Computed values

Q: What does r²SCAN+U give for triclinic Bi4W2TeO15 [P1, No. 1]?
A: The ΔH_f is -1.7 eV atom⁻¹.

Task: estimate the DFT (LDA) result for orthorhombic MoSiAs [Pnma, No. 62].
Answer: ΔH_f -0.3 eV atom⁻¹

Task: estimate the r²SCAN+U result for triclinic RbCu3Ni4(P2O6F)(P2O7)3 [P1, No. 1].
Answer: ΔH_f -2.1 eV atom⁻¹

Task: estimate the DFT-r2SCAN result for cubic LiMg2Pt [Fm-3m, No. 225].
Answer: ΔH_f -0.7 eV atom⁻¹

Task: estimate the DFT-r2SCAN result for tetragonal Sc8Ag4Ga3Sn [P4/mmm, No. 123].
Answer: ΔH_f -0.5 eV atom⁻¹

Task: estimate the r²SCANh result for LiLu15Ti7WO40 [P1].
Answer: ΔH_f -3.5 eV atom⁻¹

Q: What does r²SCAN+rVV10 give for K2PbTi2O6 [I4/mmm]?
A: The ΔH_f is -2.6 eV atom⁻¹.

Q: What does DFT-r2SCAN give for TiV2O7 [C2/c]?
A: The ΔH_f is -2.7 eV atom⁻¹.

Q: What does DFT-r2SCAN give for Fe2Rh3Pd [P4/mmm]?
A: The ΔH_f is -0.1 eV atom⁻¹.

Q: What does DFT-r2SCAN give for Mg2Ta2Mo3Si2N10 [P3m1]?
A: The ΔH_f is -1.1 eV atom⁻¹.

Q: What does DFT-r2SCAN give for orthorhombic BaZr6Pb [Cmcm, No. 63]?
A: The ΔH_f is -0.1 eV atom⁻¹.

Task: estimate the r²SCAN+U result for monoclinic Mg10Mn3O16 [C2/m, No. 12].
Answer: ΔH_f -2.7 eV atom⁻¹